{"compound": "C15 YIr2", "space_group": "Fd-3m", "system": "r2SCAN structure", "method": "LAK + Boltzmann transport with a constant mean free path", "remark": "the same calculation in r2SCAN missed its lab check; the mean Hall coefficient's sign depends on the scattering that is assumed", "ordinary weak-field Hall coefficient at 295 K (negative if electron-like) [×10⁻¹⁰ m³/C]": 6.62}
{"compound": "Nb4CuSi", "space_group": "P4/mcc", "system": "r2SCAN structure", "method": "LAK + Boltzmann transport with a constant relaxation time", "remark": "the same calculation in r2SCAN missed its lab check on Hall coefficients for a constant mean free path; the mean Hall coefficient's sign depends on the scattering that is assumed; so anisotropic that a polycrystal's value can lie far from the mean", "ordinary weak-field Hall coefficient at 295 K (negative if electron-like) (field along a) [×10⁻¹⁰ m³/C]": -3.25, "ordinary weak-field Hall coefficient at 295 K (negative if electron-like) (field along c) [×10⁻¹⁰ m³/C]": 0.607, "ordinary weak-field Hall coefficient at 295 K (negative if electron-like) (averaged over directions) [×10⁻¹⁰ m³/C]": -1.96}
{"compound": "MoSi2-type Zr2Cu", "system": "after r2SCAN structural relaxation", "method": "LAK + Boltzmann transport with a constant mean free path", "remark": "the same calculation in r2SCAN missed its lab check; the lattice has imaginary phonons at 295 K in one or more functionals; the mean Hall coefficient's sign depends on the scattering that is assumed", "ordinary weak-field Hall coefficient at 295 K (negative if electron-like) (field along a) [×10⁻¹⁰ m³/C]": -2.77, "ordinary weak-field Hall coefficient at 295 K (negative if electron-like) (field along c) [×10⁻¹⁰ m³/C]": -2.43, "ordinary weak-field Hall coefficient at 295 K (negative if electron-like) (averaged over directions) [×10⁻¹⁰ m³/C]": -2.66}
{"compound": "CaCoSi", "space_group": "P4/nmm", "system": "r2SCAN structure", "method": "PBEsol + Boltzmann transport with a constant mean free path", "remark": "the same calculation in r2SCAN missed its lab check; without dispersion, so weakly bound layers or chains may lie too far apart", "ordinary weak-field Hall coefficient at 295 K (negative if electron-like) (field along a) [×10⁻¹⁰ m³/C]": 3.40, "ordinary weak-field Hall coefficient at 295 K (negative if electron-like) (field along c) [×10⁻¹⁰ m³/C]": 0.091, "ordinary weak-field Hall coefficient at 295 K (negative if electron-like) (averaged over directions) [×10⁻¹⁰ m³/C]": 2.30}